Simulation summary

crystal, symmetry, system, method, remark, result
Fe₄MnNi₁₅, P4/mmm, -, PBEsol+DMFT, -, long-time d-shell moment in the paramagnet (maximum over sites) 3.522 μB; maximum short-time (τ = 0) d-shell moment 3.686 μB
Ca₂HfO₆Ti, I4/m, at 3 gigapascals, DFT (r2SCAN), doubtful, conduction-band effective mass 1.06 mₑ
MnPt6Zn, P4/mmm, -, SevenNet-0 (machine-learned potential), -, incompressibility 213 GPa
Co₃Ni₂Pt, P2/m, -, DFT-PBEsol, -, E_form 0.00 eV atom⁻¹
Cs₃F₃O₃Te, R3, -, DFT-PBEsol, -, incompressibility 32 GPa
MgTiO3, P4mm, -, MACE-MPA-0 (machine-learned potential), doubtful: the cell is unstable against strain in DFT, elastic constant C11 151.3 GPa; elastic constant C12 30.42 GPa; elastic constant C13 20.27 GPa; elastic constant C33 49.24 GPa; elastic constant C44 -91.84 GPa
Fe6PtPdNi2, P4mm, -, MACE-MPA-0 (machine-learned potential), -, shear modulus (VRH average) 57.58 GPa; Hill Young's modulus EH 154.3 GPa; elastic constant C11 259.4 GPa; elastic constant C12 67.97 GPa; elastic constant C13 153.0 GPa; elastic constant C33 184.1 GPa
Co₂GePtSn, Amm2, at 6 gigapascals, MS-PBEl, -, net magnetization 0.00 μ_B/atom